Calculated properties

Al4C3(0001) with a CdCl2(0001) overlayer, fit 2 | r2SCAN+rVV10 | work of separation W_sep: 0.255 J/m2 | shortest interatomic distance across the interface: 3.23 angstrom | interface dipole: -0.0182 eV
Mg3Sb2(01-11) on SnO2(101), fit 4 | r2SCAN+rVV10 with HSE06 band edges | band offset VBM(Mg3Sb2) − VBM(SnO2): 3.70 eV | band offset CBM(Mg3Sb2) − CBM(SnO2): 1.36 eV
cubic TaN(100) with a SrMg(100) overlayer, fit 2 | r2SCAN+rVV10 | work of separation W_sep: 1.77 J/m2 | shortest interatomic distance across the interface: 2.08 angstrom | work function of SrMg minus that of TaN: 0.246 eV
Rb2Np3Te6 (C2/m, No. 12) | r²SCAN | calculated density: 5.90 g cm⁻³ | formation energy ΔE_cp relative to the most competing phases: 17 meV atom⁻¹ | cohesion energy: 3.98 eV per atom